Computed values

1. HgRb2Se (Fm-3m): SevenNet-0 (machine-learned potential) bulk modulus 17 GPa
2. PoCl (C2/m): HSE06+D3(BJ) theoretical bandgap 1.03 eV
3. BaPbLu4O8 (Amm2): r²SCAN theoretical bandgap 3.15 eV
4. AuNi4 (R-3m), at 2 GPa: GGA-PBEsol N(E) within ~0.2 eV of E_F 1.521 states/eV per atom, near-E_F spin polarization -75.83 %, maximum local spin moment 0.682 μ_B
5. ordered Mg1.5Cd0.5InBi (Fmmm): GGA-PBEsol bulk modulus 47 GPa
6. Zn5MgO6 (P-3m1), +1% [0001] uniaxial strain: r²SCAN unit cell dimension a 3.004 Å, lattice parameter c 14.88 Å, density ρ 6.386 g/cm3, average nearest-neighbor distance 2.128 Å, shortest O–X distance (X in the first shell) 2.106 Å, distance from oxygen to the furthest atom in its first coordination sphere 2.144 Å
7. Zn2MgSeTe2 (I-4m2): HSE12 theoretical bandgap 2.63 eV
8. AuK3CsCl3 (Pm-3m), (111) biaxial strain, ε = +3%: r²SCAN unit cell dimension a 6.682 Å, density ρ 3.090 g/cm3, average nearest-neighbor distance 3.341 Å, shortest Cl–X distance (X in the first shell) 3.341 Å, distance from chlorine to the furthest atom in its first coordination sphere 3.341 Å, lattice strain perpendicular to the (111) planes -3.717 %